First-principles data

| Crystal | Space group | Case | Theory | Remark | Result |
|---|---|---|---|---|---|
| Zr₆PdTe₂ | P31m | neutral vacancy on the zirconium sublattice (V_Zr) (12-fold site), 27 atoms/cell | PBEsol | - | electronic density of states near the Fermi level (within about 0.4 eV) 0.800 states/eV per atom |
| CdZnSeTe | I2₁2₁2₁ | mercury atom occupying a zinc lattice site (Hg_Zn), 1/8 substitution | r2SCAN | - | a 6.172 Å; unit-cell edge length b 6.182 Å; lattice parameter c 12.16 Å; mean dopant-site bond length (CN = 4) 2.740 Å; atomic volume change ΔΩ/Ω0 1.521 % |
| W₃Mo₃RuIr | R3 | platinum atom occupying an iridium lattice site (Pt_Ir), 1/4 substitution | r2SCAN-L | doubtful: it includes the strain energy of another functional's geometry | substitution energy E_sub 0.22 eV |
| SnPt₂S₂Se₄ | C2/m | neutral tin antisite on the platinum site (Sn_Pt), 27 atoms/cell | sX-LDA | - | calculated max. energy gap near EF 0.674 eV; calculated HOMO-LUMO energy gap ΔEHL 0.674 eV |